Calculated properties

Within r2SCAN, SrIrZn2 (#63) is found to have an Ir-site Vzz of 9.42 ×10²¹ V/m² and a quadrupole asymmetry parameter for iridium of 0.20.

Hf4Mn2In5 (#10) was studied in r²SCAN + SOC, where its m_orb(Mn) for M ∥ b equals -0.013 μ_B and its Mn orbital magnetic moment (spin quantization axis along [0.44 0 1]) equals -0.009 μ_B.

MnRhCuGa (#216) was studied in r²SCAN + SOC, where its magnetocrystalline anisotropy constant equals 0.15 MJ/m³ and its MAE equals 0.049 meV per magnetic atom.

Within HSE06, Sr2NiNbO6 (C2/m) is found to have a computed Eg of 0.20 eV.